Relaxed structures from a DFT study of Sb substituting for Si at the coincidence interface of tetragonal MoSi2(110) with Ta-terminated WC-type TaN(0001)

They can include metastable forms and reference structures, such as a clean host or a free molecule. Learned potentials proposed many of the starting structures, and made any amorphous part.

A periodic cell (Mo24N27SbSi47Ta36), relaxed in r2SCAN with the first 30 atoms held:
135
Lattice="9.0347 0 0 4.4959 7.8367 0 -0.1181 0.2051 24.6637" pbc="T T T"
Si 6.396 1.415 0.064
Si 6.456 6.654 0.063
N 3.025 5.264 20.648
N 9.002 5.301 20.585
N 1.533 2.676 20.651
N 4.552 2.669 20.668
N 7.564 2.652 20.658
N 6.036 5.262 20.691
N 4.522 7.891 20.704
N 7.547 7.896 20.689
N 10.575 7.888 20.663
Ta 10.449 4.485 22.004
Ta 9.118 1.787 22.111
Ta 3.07 1.867 22.112
Ta 4.491 4.326 22.139
Ta 7.537 4.374 22.051
Ta 9.072 7.039 22.062
Ta 12.073 6.965 22.113
Ta 6.097 1.79 22.206
Ta 6.049 6.993 22.217
Si 8.618 5.545 24.273
Si 1.763 1.58 24.407
Si 4.114 2.877 24.397
Si 8.509 3.006 24.384
Si 4.082 5.661 24.409
Si 10.723 6.897 24.375
Mo 4.014 0.326 24.519
Mo 8.524 0.362 24.508
Mo 10.94 4.186 24.495
Mo 6.291 4.3 24.497
Si 9.833 3.408 2.018
Si 3.033 4.703 2.042
Si 7.552 4.712 2.05
Si 0.773 0.796 2.061
Si 5.267 0.776 2.131
Mo 3.041 2.089 2.079
Mo 7.565 2.116 2.083
Si 5.291 3.413 2.054
Mo 5.273 6.018 2.098
Mo 9.813 6.008 2.051
Si 7.565 7.336 2.133
Si 12.058 7.327 2.063
Mo 4.175 0.142 4.348
Mo 8.691 0.151 4.335
Si 1.926 1.468 4.326
Si 6.445 1.463 4.343
Si 4.145 2.751 4.327
Si 8.683 2.753 4.337
Mo 6.415 4.061 4.321
Mo 10.94 4.067 4.328
Si 4.163 5.374 4.345
Si 8.699 5.374 4.301
Si 6.394 6.67 4.344
Si 10.927 6.667 4.302
Si 7.496 4.689 6.489
Mo 9.829 6.045 6.54
Si 0.78 0.803 6.586
Si 5.287 0.805 6.614
Mo 3.039 2.109 6.602
Mo 7.558 2.111 6.602
Si 5.292 3.414 6.593
Si 9.841 3.412 6.595
Si 3.025 4.709 6.599
Mo 5.293 6.028 6.606
Si 12.083 7.348 6.574
Si 7.549 7.363 6.6
Sb 8.663 5.382 8.82
Si 10.974 6.704 8.807
Mo 8.693 0.148 8.863
Mo 4.173 0.215 8.883
Si 1.932 1.483 8.934
Si 6.413 1.472 8.885
Si 8.689 2.66 8.887
Si 4.157 2.774 8.905
Mo 6.376 4.039 8.874
Mo 10.973 4.064 8.86
Si 4.171 5.357 8.889
Si 6.334 6.752 8.893
Si 12.023 7.333 10.924
Si 7.492 4.732 11.029
Mo 7.546 2.062 11.12
Mo 3.026 2.254 11.132
Mo 5.308 6.011 11.128
Mo 9.793 6.014 11.148
Si 5.362 3.384 11.216
Si 9.734 3.421 11.241
Si 3.003 4.821 11.246
Si 0.807 0.732 11.276
Si 5.265 0.719 11.268
Si 7.544 7.412 11.402
Ta 12.075 7.047 13.44
Ta 6.009 1.832 13.529
Ta 9.072 1.844 13.539
Ta 4.437 4.398 13.501
Ta 7.521 4.414 13.479
Ta 10.64 4.389 13.527
Ta 3.042 1.643 13.622
Ta 5.988 7.01 13.598
Ta 9.077 7.021 13.582
N 7.545 2.645 14.949
N 1.538 2.652 14.986
N 4.518 2.66 14.988
N 3.031 5.281 14.97
N 6.018 5.273 14.961
N 9.054 5.271 14.958
N 4.518 7.899 14.984
N 10.556 7.904 14.975
N 7.528 7.829 15.051
Ta 3.033 1.78 16.419
Ta 6.043 1.791 16.393
Ta 9.059 1.791 16.393
Ta 4.532 4.398 16.384
Ta 7.542 4.397 16.37
Ta 10.554 4.4 16.375
Ta 6.027 7.005 16.421
Ta 9.045 7.006 16.405
Ta 12.055 7.02 16.376
N 1.525 2.659 17.82
N 4.545 2.66 17.834
N 7.546 2.657 17.817
N 3.029 5.279 17.807
N 6.033 5.271 17.824
N 9.042 5.268 17.801
N 4.521 7.883 17.83
N 7.528 7.882 17.843
N 10.557 7.891 17.821
Ta 7.537 4.404 19.226
Ta 10.551 4.407 19.219
Ta 9.04 7.022 19.238
Ta 12.059 7.013 19.25
Ta 3.036 1.79 19.266
Ta 6.055 1.789 19.268
Ta 9.063 1.79 19.253
Ta 4.534 4.405 19.259
Ta 6.031 7.016 19.286

A periodic cell (Mo24N27SbSi47Ta36), relaxed in r2SCAN with the first 30 atoms held:
135
Lattice="9.0347 0 0 4.4959 7.8367 0 -0.1181 0.2051 24.6637" pbc="T T T"
Si 6.396 1.415 0.064
Si 6.456 6.654 0.063
N 3.025 5.264 20.648
N 9.002 5.301 20.585
N 1.533 2.676 20.651
N 4.552 2.669 20.668
N 7.564 2.652 20.658
N 6.036 5.262 20.691
N 4.522 7.891 20.704
N 7.547 7.896 20.689
N 10.575 7.888 20.663
Ta 10.449 4.485 22.004
Ta 9.118 1.787 22.111
Ta 3.07 1.867 22.112
Ta 4.491 4.326 22.139
Ta 7.537 4.374 22.051
Ta 9.072 7.039 22.062
Ta 12.073 6.965 22.113
Ta 6.097 1.79 22.206
Ta 6.049 6.993 22.217
Si 8.618 5.545 24.273
Si 1.763 1.58 24.407
Si 4.114 2.877 24.397
Si 8.509 3.006 24.384
Si 4.082 5.661 24.409
Si 10.723 6.897 24.375
Mo 4.014 0.326 24.519
Mo 8.524 0.362 24.508
Mo 10.94 4.186 24.495
Mo 6.291 4.3 24.497
Si 9.836 3.405 2.02
Si 3.036 4.7 2.043
Si 0.774 0.792 2.061
Si 5.271 0.771 2.132
Mo 3.046 2.086 2.078
Mo 7.569 2.112 2.083
Si 5.3 3.413 2.062
Si 7.557 4.709 2.053
Mo 5.276 6.014 2.098
Mo 9.815 6.003 2.052
Si 7.569 7.331 2.134
Si 12.056 7.32 2.061
Mo 4.182 0.134 4.349
Mo 8.689 0.138 4.327
Si 1.935 1.462 4.315
Si 6.452 1.457 4.344
Si 4.16 2.748 4.32
Si 8.686 2.752 4.34
Mo 6.432 4.059 4.331
Mo 10.946 4.059 4.329
Si 4.17 5.366 4.346
Si 8.702 5.365 4.321
Si 6.404 6.657 4.346
Si 10.923 6.654 4.316
Si 0.761 0.774 6.512
Si 5.299 0.789 6.615
Mo 3.067 2.109 6.576
Mo 7.57 2.1 6.599
Si 5.313 3.41 6.576
Si 9.84 3.42 6.601
Si 3.03 4.702 6.602
Si 7.544 4.701 6.58
Mo 5.302 6.017 6.602
Mo 9.81 6.019 6.581
Si 7.57 7.332 6.606
Si 12.079 7.328 6.588
Mo 8.668 0.108 8.843
Si 8.722 5.392 8.819
Si 10.918 6.655 8.808
Mo 4.229 0.137 8.877
Si 6.448 1.43 8.88
Si 4.239 2.796 8.914
Si 8.612 2.8 8.88
Mo 6.428 4.05 8.852
Mo 10.95 4.112 8.864
Si 4.168 5.375 8.885
Si 6.436 6.577 8.881
Sb 1.908 1.444 8.965
Si 7.577 4.768 10.912
Si 12.019 7.314 10.893
Mo 7.574 2.05 11.117
Mo 5.335 5.997 11.126
Mo 9.783 5.997 11.109
Mo 3.123 2.287 11.176
Si 5.438 3.41 11.242
Si 3.014 4.834 11.248
Si 5.298 0.703 11.258
Si 9.75 3.421 11.255
Si 0.751 0.662 11.418
Si 7.558 7.399 11.42
Ta 7.513 4.434 13.422
Ta 12.084 7.063 13.422
Ta 5.983 1.834 13.52
Ta 4.431 4.406 13.498
Ta 10.632 4.397 13.527
Ta 3.017 1.64 13.635
Ta 9.044 1.872 13.562
Ta 5.986 7.006 13.616
Ta 9.08 7.029 13.576
N 7.531 2.661 14.944
N 9.05 5.28 14.95
N 1.531 2.662 14.993
N 4.506 2.662 14.985
N 3.03 5.288 14.967
N 6.017 5.271 14.959
N 4.51 7.905 14.989
N 10.552 7.911 14.969
N 7.524 7.829 15.056
Ta 3.027 1.784 16.423
Ta 6.037 1.797 16.389
Ta 9.053 1.797 16.398
Ta 4.528 4.401 16.381
Ta 7.538 4.402 16.359
Ta 10.551 4.407 16.373
Ta 6.024 7.008 16.425
Ta 9.043 7.009 16.402
Ta 12.052 7.025 16.372
N 1.522 2.663 17.822
N 4.543 2.663 17.833
N 7.542 2.663 17.814
N 3.026 5.283 17.805
N 6.032 5.273 17.822
N 9.039 5.271 17.798
N 4.518 7.886 17.831
N 7.526 7.884 17.844
N 10.554 7.894 17.819
Ta 7.536 4.406 19.224
Ta 10.549 4.409 19.219
Ta 9.039 7.024 19.237
Ta 12.058 7.015 19.249
Ta 3.035 1.792 19.267
Ta 6.054 1.791 19.267
Ta 9.062 1.792 19.254
Ta 4.533 4.407 19.258
Ta 6.03 7.017 19.287

A slab (Mo24N27SbSi47Ta36), relaxed in r2SCAN with the first 30 atoms held:
135
Lattice="9.0347 0 0 4.4959 7.8367 0 0 0 35.28" pbc="T T F"
N 6.079 0.051 13.647
N 7.564 2.652 13.641
N 10.568 2.676 13.634
N 3.025 5.264 13.631
N 9.002 5.301 13.569
N 3.051 0.059 13.673
N 9.061 0.054 13.688
N 4.552 2.669 13.652
N 6.036 5.262 13.674
Ta 7.537 4.374 15.035
Ta 10.449 4.485 14.988
Ta 9.072 7.039 15.046
Ta 9.118 1.787 15.095
Ta 3.07 1.867 15.096
Ta 4.491 4.326 15.123
Ta 12.073 6.965 15.097
Ta 6.097 1.79 15.19
Ta 6.049 6.993 15.201
Si 8.618 5.545 17.257
Si 1.763 1.58 17.391
Si 4.114 2.877 17.381
Si 8.509 3.006 17.367
Si 4.082 5.661 17.393
Si 10.723 6.897 17.359
Mo 4.014 0.326 17.503
Mo 8.524 0.362 17.492
Mo 10.94 4.186 17.479
Mo 6.291 4.3 17.481
Si 6.278 1.62 17.712
Si 6.337 6.859 17.71
Sb 3.043 0.066 4.318
Ta 6.061 1.802 6.499
Ta 9.047 1.801 6.498
Ta 3.038 1.861 6.493
Ta 4.519 4.418 6.526
Ta 7.546 4.388 6.496
Ta 10.578 4.417 6.519
Ta 5.98 6.987 6.494
Ta 9.102 6.987 6.487
Ta 12.06 6.999 6.524
N 3.04 0.053 7.926
N 6.064 0.058 7.978
N 9.057 0.056 7.981
N 4.549 2.672 7.982
N 7.552 2.663 7.959
N 10.556 2.67 7.976
N 3.03 5.279 7.986
N 6.035 5.27 7.98
N 9.052 5.268 7.971
Ta 9.044 7.021 9.346
Ta 3.037 1.793 9.354
Ta 6.048 1.793 9.361
Ta 9.061 1.793 9.358
Ta 4.537 4.406 9.374
Ta 7.545 4.408 9.351
Ta 10.558 4.406 9.361
Ta 6.034 7.02 9.36
Ta 12.058 7.021 9.373
N 0.037 0.052 10.811
N 3.035 0.053 10.799
N 6.054 0.06 10.803
N 1.53 2.659 10.796
N 4.545 2.66 10.812
N 7.548 2.659 10.8
N 3.031 5.278 10.805
N 6.036 5.285 10.807
N 9.044 5.281 10.783
Ta 3.037 1.792 12.235
Ta 6.056 1.791 12.247
Ta 9.066 1.792 12.231
Ta 4.536 4.407 12.242
Ta 7.538 4.409 12.208
Ta 10.551 4.409 12.202
Ta 9.039 7.026 12.209
Ta 12.061 7.015 12.234
Ta 6.034 7.02 12.256
Si 0.653 0.996 19.724
Mo 2.922 2.288 19.721
Mo 7.448 2.316 19.729
Si 5.175 3.614 19.727
Si 9.711 3.608 19.682
Si 2.914 4.904 19.705
Si 7.436 4.913 19.718
Mo 5.152 6.217 19.743
Mo 9.691 6.207 19.695
Si 11.934 7.523 19.731
Si 5.152 0.976 19.791
Si 7.442 7.531 19.794
Mo 4.055 0.334 21.994
Mo 8.567 0.34 21.984
Si 1.8 1.657 21.993
Si 6.322 1.656 22.01
Si 4.031 2.947 21.994
Si 8.563 2.952 22.005
Mo 6.303 4.261 21.982
Mo 10.82 4.26 21.973
Si 4.044 5.568 22.017
Si 8.573 5.565 21.997
Si 6.278 6.863 22.014
Si 10.799 6.856 21.991
Mo 2.914 2.305 24.237
Mo 7.441 2.302 24.232
Mo 9.687 6.21 24.238
Si 0.662 0.991 24.271
Si 5.168 0.984 24.285
Si 5.181 3.61 24.259
Si 9.705 3.612 24.261
Si 2.901 4.905 24.268
Si 7.426 4.91 24.27
Mo 5.17 6.219 24.255
Si 7.429 7.527 24.268
Si 11.945 7.527 24.258
Mo 8.565 0.343 26.483
Mo 4.08 0.355 26.454
Si 6.315 1.649 26.515
Si 4.026 2.942 26.55
Si 8.561 2.951 26.519
Mo 6.302 4.251 26.483
Mo 10.821 4.259 26.496
Si 10.793 6.857 26.55
Si 1.821 1.623 26.576
Si 4.065 5.579 26.551
Si 8.552 5.601 26.576
Si 6.3 6.873 26.59
Mo 7.418 2.288 28.642
Si 5.159 0.98 28.718
Mo 2.896 2.313 28.719
Si 5.21 3.597 28.749
Si 2.899 4.904 28.735
Mo 5.176 6.223 28.709
Mo 9.685 6.191 28.72
Si 11.951 7.558 28.749
Si 0.606 1.008 28.783
Si 9.665 3.59 28.752
Si 7.414 4.854 28.784

A slab (Mo24N27SbSi47Ta36), relaxed in r2SCAN with the first 30 atoms held:
135
Lattice="9.0347 0 0 4.4959 7.8367 0 0 0 35.28" pbc="T T F"
N 6.079 0.051 13.647
N 7.564 2.652 13.641
N 10.568 2.676 13.634
N 3.025 5.264 13.631
N 9.002 5.301 13.569
N 3.051 0.059 13.673
N 9.061 0.054 13.688
N 4.552 2.669 13.652
N 6.036 5.262 13.674
Ta 7.537 4.374 15.035
Ta 10.449 4.485 14.988
Ta 9.072 7.039 15.046
Ta 9.118 1.787 15.095
Ta 3.07 1.867 15.096
Ta 4.491 4.326 15.123
Ta 12.073 6.965 15.097
Ta 6.097 1.79 15.19
Ta 6.049 6.993 15.201
Si 8.618 5.545 17.257
Si 1.763 1.58 17.391
Si 4.114 2.877 17.381
Si 8.509 3.006 17.367
Si 4.082 5.661 17.393
Si 10.723 6.897 17.359
Mo 4.014 0.326 17.503
Mo 8.524 0.362 17.492
Mo 10.94 4.186 17.479
Mo 6.291 4.3 17.481
Si 6.278 1.62 17.712
Si 6.337 6.859 17.71
Ta 3.038 1.795 6.507
Ta 6.049 1.796 6.507
Ta 9.061 1.794 6.506
Ta 4.537 4.408 6.507
Ta 7.546 4.407 6.503
Ta 10.56 4.407 6.5
Ta 6.034 7.02 6.509
Ta 9.046 7.021 6.503
Ta 12.059 7.02 6.506
N 0.031 0.053 7.975
N 3.039 0.054 7.974
N 6.055 0.055 7.971
N 1.529 2.663 7.97
N 4.541 2.665 7.975
N 7.551 2.664 7.971
N 3.03 5.279 7.97
N 6.037 5.28 7.973
N 9.05 5.279 7.965
Ta 10.559 4.407 9.349
Ta 3.037 1.794 9.363
Ta 6.049 1.794 9.364
Ta 9.06 1.793 9.361
Ta 4.535 4.407 9.363
Ta 7.545 4.407 9.353
Ta 6.033 7.02 9.369
Ta 9.045 7.021 9.354
Ta 12.058 7.02 9.361
N 0.035 0.051 10.81
N 3.035 0.054 10.807
N 6.056 0.059 10.802
N 1.53 2.661 10.796
N 4.545 2.662 10.811
N 7.548 2.659 10.801
N 3.031 5.278 10.796
N 6.034 5.284 10.806
N 9.046 5.28 10.782
Ta 3.037 1.793 12.238
Ta 6.055 1.791 12.248
Ta 9.066 1.792 12.231
Ta 4.535 4.407 12.24
Ta 7.538 4.409 12.208
Ta 10.551 4.409 12.199
Ta 9.039 7.026 12.212
Ta 12.061 7.015 12.232
Ta 6.034 7.02 12.259
Si 0.653 0.995 19.724
Mo 2.923 2.288 19.721
Mo 7.448 2.316 19.729
Si 5.176 3.614 19.727
Si 9.712 3.608 19.682
Si 2.915 4.904 19.704
Si 7.436 4.912 19.718
Mo 5.153 6.217 19.743
Mo 9.692 6.206 19.695
Si 11.935 7.523 19.731
Si 5.152 0.976 19.791
Si 7.443 7.531 19.794
Mo 4.056 0.334 21.994
Mo 8.568 0.341 21.984
Si 1.801 1.657 21.993
Si 6.324 1.656 22.012
Si 4.032 2.947 21.994
Si 8.564 2.951 22.006
Mo 6.305 4.26 21.983
Mo 10.82 4.259 21.973
Si 4.044 5.567 22.017
Si 8.574 5.564 21.996
Si 6.279 6.862 22.013
Si 10.8 6.856 21.991
Mo 2.915 2.303 24.236
Mo 7.441 2.301 24.239
Mo 9.687 6.209 24.238
Si 0.661 0.991 24.27
Si 5.17 0.984 24.287
Si 5.183 3.611 24.26
Si 9.704 3.61 24.262
Si 2.901 4.903 24.267
Si 7.427 4.908 24.269
Mo 5.172 6.219 24.253
Si 7.432 7.527 24.265
Si 11.949 7.526 24.26
Mo 8.569 0.343 26.49
Mo 4.086 0.357 26.455
Si 6.325 1.653 26.522
Si 4.025 2.945 26.547
Si 8.553 2.944 26.539
Mo 6.306 4.252 26.49
Mo 10.818 4.255 26.488
Si 4.063 5.577 26.54
Si 10.796 6.852 26.547
Si 1.827 1.632 26.573
Si 8.564 5.6 26.573
Si 6.298 6.871 26.574
Si 5.12 0.955 28.715
Mo 2.904 2.333 28.72
Mo 7.409 2.281 28.686
Si 5.194 3.62 28.75
Si 2.907 4.906 28.734
Mo 5.177 6.221 28.709
Mo 9.707 6.184 28.721
Si 0.61 0.982 28.773
Si 9.691 3.603 28.761
Si 7.395 4.866 28.773
Si 11.964 7.53 28.75
Sb 7.503 7.568 30.125
